Simulation summary

Formula & Symmetry & System & Functional & Result \\
\hline
trigonal NaSrCu$_2$Sb$_2$ & P$\bar{3}$m1 & temperature: 300 & self-consistent phonons (a learned potential corrected by r²SCAN+rVV10, on DFT's structure as the potential relaxed it when warm) & static ω$_{min}$ in the supercell (SCPH, r2SCAN-corrected ML potential, T = 300 K) 27 cm-1; lowest static phonon frequency among unit-cell-doubling modes at 300 K from SCPH using an r²SCAN-corrected interatomic potential 27 cm-1; static frequency of the lowest Γ-point optical phonon at 300 K from SCPH with an r2SCAN-corrected potential 54 cm-1; SCPH anharmonicity parameter σ at T = 300 K with quantum nuclear motion, using an interatomic potential corrected to the r2SCAN level 0.24; mean atomic volume at 300 K by SCPH with an r²SCAN-corrected machine-learned force field 25.09 Å³/atom; vibrational free energy at 300 K from SCPH with an r2SCAN-corrected potential -47.1 meV atom⁻¹ \\
hexagonal NaTaSe$_2$ & P6$_3$/mmc & temperature: 300 & self-consistent phonons (a learned potential corrected by r²SCAN+rVV10, on DFT's structure as the potential relaxed it when warm) & static ω$_{min}$ in the supercell (SCPH, r2SCAN-corrected ML potential, T = 300 K) 24 cm-1; lowest static phonon frequency among unit-cell-doubling modes at 300 K from SCPH using an r²SCAN-corrected interatomic potential 24 cm-1; static frequency of the lowest Γ-point optical phonon at 300 K from SCPH with an r2SCAN-corrected potential 35 cm-1; σ^A (300 K, SCPH, r²SCAN+rVV10-corrected ML potential) 0.16; mean atomic volume at 300 K by SCPH with an r²SCAN-corrected machine-learned force field 20.12 Å³/atom; vibrational free energy at 300 K from SCPH with an r2SCAN-corrected potential -16.4 meV atom⁻¹ \\